Computed values

According to PBEsol on HSE06 geometries, a complex of a phosphorus atom occupying a silicon lattice site and a boron atom occupying a carbon lattice site in 3C-carborundum [F-43m] (3C polytype, charge +1, spin 1/2, about Cs symmetry, nucleus: Si with 3 C at 1.89 Å and 1 B at 1.95 Å, 1.95 Å from the atom with the most spin) (remark: probably depends on the cell's size; the isotropic part lacks core polarization) has an A_iso(²⁹Si) of 11.4 MHz and a b(²⁹Si) (A∥ = a + 2b) of 0.46 MHz.